Calculations on triclinic SrTeO<sub>3</sub> [#1] with r2SCAN, static, by perturbation theory yield a powder d<sub>eff</sub> in the static limit of 2.76 pm/V and a maximum static nonlinear optical coefficient d over all directions for parallel polarisations of 4.40 pm/V.
Calculations on monoclinic NaNbMoO<sub>6</sub> [#4] with r2SCAN, static, by perturbation theory yield a powder d<sub>eff</sub> in the static limit of 19.20 pm/V and a maximum static nonlinear optical coefficient d over all directions for parallel polarisations of 31.10 pm/V.
With r2SCAN, static, by perturbation theory, we obtain for monoclinic BaAlH<sub>5</sub> [#4] a powder d<sub>eff</sub> in the static limit of 2.31 pm/V and a maximum static nonlinear optical coefficient d over all directions for parallel polarisations of 3.65 pm/V.
With r2SCAN, static, by perturbation theory, we obtain for trigonal RbCdAs<sub>3</sub>O<sub>6</sub> [#143] a powder d<sub>eff</sub> in the static limit of 10.34 pm/V and a maximum static nonlinear optical coefficient d over all directions for parallel polarisations of 14.90 pm/V.
Calculations on Pb2WO4F2 [Aea2] with r2SCAN, static, by perturbation theory yield a powder d<sub>eff</sub> in the static limit of 3.30 pm/V and a largest static nonlinear optical coefficient d for parallel polarisations of 5.28 pm/V.
Calculations on rhombohedral LiVO<sub>3</sub> [#161] with r2SCAN, static, by perturbation theory yield a powder d<sub>eff</sub> in the static limit of 23.43 pm/V and a maximum static nonlinear optical coefficient d over all directions for parallel polarisations of 31.29 pm/V.
With r2SCAN, static, by perturbation theory, we obtain for KGa2I3Br4 [P1] a powder d<sub>eff</sub> in the static limit of 6.49 pm/V and a maximum static nonlinear optical coefficient d over all directions for parallel polarisations of 10.11 pm/V.